{"compound": "W2CoIr", "space_group": "P4/mmm", "method": "r2SCAN", "net magnetization [μ_B/atom]": 0.0}